DFT results

PBE0-D3(BJ)//ωB97X-D3(BJ) run on the gas-phase dissociative ionization e⁻ + Co(EtCp)H → CoH⁺ + EtCp + 2 e⁻ (remark: not checked against measurements) finished: thermochemical threshold E_th(0 K) = 11.15 eV
r2SCAN-D4//ωB97X-D3(BJ) run on gas-phase dissociative electron attachment e⁻ + Ta(NMe2)2 → Ta(NMe2)⁻ + NMe2 (remark: not checked against measurements) finished: thermochemical threshold E_th(0 K) = 3.48 eV
CCSD(T)//ωB97X-D3(BJ) run on the gas-phase dissociative electron attachment e⁻ + GeOBr2 → GeOBr + Br⁻ (remark: not checked against measurements) finished: thermochemical threshold E_th(0 K) = -0.50 eV
CCSD(T)//ωB97X-D3(BJ) run on gas-phase dissociative ionization e⁻ + TiCpH2 → TiCpH + H⁺ + 2 e⁻ (remark: not checked against measurements) finished: thermochemical threshold E_th(0 K) = 16.13 eV
PBE0-D3(BJ)//ωB97X-D3(BJ) run on the gas-phase ion-pair formation e⁻ + MoOCl(NH2) → MoO(NH2)⁺ + Cl⁻ + e⁻ (remark: not checked against measurements; a ground state's spin is unsure) finished: thermochemical threshold E_th(0 K) = 8.52 eV
PBE0-D3(BJ)//ωB97X-D3(BJ) run on gas-phase dissociative electron attachment e⁻ + AsH2(OtBu) → AsH(OtBu)⁻ + H (remark: not checked against measurements) finished: thermochemical threshold E_th(0 K) = 1.84 eV
B2GP-PLYP-D3(BJ)//ωB97X-D3(BJ) run on the gas-phase dissociative ionization e⁻ + Fe(CO)(NO) → Fe(NO)⁺ + CO + 2 e⁻ (remark: not checked against measurements) finished: thermochemical threshold E_th(0 K) = 8.46 eV
CCSD(T)//ωB97X-D3(BJ) run on the gas-phase dissociative ionization e⁻ + SiHBr2I → SiBr2I⁺ + H + 2 e⁻ (remark: not checked against measurements) finished: thermochemical threshold E_th(0 K) = 11.12 eV
B2GP-PLYP-D3(BJ)//ωB97X-D3(BJ) run on the gas-phase dissociative electron attachment e⁻ + Hf(NMe2)2(OiPr) → Hf(NMe2)(OiPr)⁻ + NMe2 (remark: not checked against measurements) finished: thermochemical threshold E_th(0 K) = 3.73 eV
r2SCAN-D4//ωB97X-D3(BJ) run on gas-phase dissociative ionization e⁻ + Mo(CO)5(CNMe) → Mo(CO)4(CNMe) + CO⁺ + 2 e⁻, CNMe: methyl isocyanide (remark: not checked against measurements) finished: thermochemical threshold E_th(0 K) = 15.58 eV
PBE0-D3(BJ)//ωB97X-D3(BJ) run on the gas-phase dissociative electron attachment e⁻ + CrOF4 → CrOF3 + F⁻ (remark: not checked against measurements; the double hybrid and the other functionals disagree) finished: thermochemical threshold E_th(0 K) = -1.72 eV
ωB97M-V//ωB97X-D3(BJ) run on the gas-phase dissociative ionization e⁻ + Ir(acac)(chd) → Ir(acac)⁺ + chd + 2 e⁻, acac: acetylacetonato, chd: 1,3-cyclohexadiene (remark: not checked against measurements) finished: thermochemical threshold E_th(0 K) = 10.96 eV
ωB97M-V//ωB97X-D3(BJ) run on the gas-phase dissociative ionization e⁻ + GeF4(OH2) → GeF3(OH2)⁺ + F + 2 e⁻ (remark: not checked against measurements) finished: thermochemical threshold E_th(0 K) = 12.90 eV
r2SCAN-D4//ωB97X-D3(BJ) run on O⁺ fragment ion production via e⁻ + ReO2F → ReOF + O⁺ + 2e⁻ in the gas phase (remark: not checked against measurements) finished: thermochemical threshold E_th(0 K) = 20.83 eV
r2SCAN-D4//ωB97X-D3(BJ) run on the gas-phase dissociative electron attachment e⁻ + Hacnac → CH3C(O)CHC(CH3)NH + CH3⁻, parent molecule: 4-methylamino-3-penten-2-one (remark: not checked against measurements) finished: thermochemical threshold E_th(0 K) = 3.27 eV
PBE0-D3(BJ)//ωB97X-D3(BJ) run on the gas-phase ion-pair formation e⁻ + InCl3(NHMe2) → InCl2(NHMe2)⁺ + Cl⁻ + e⁻ (remark: not checked against measurements) finished: thermochemical threshold E_th(0 K) = 7.24 eV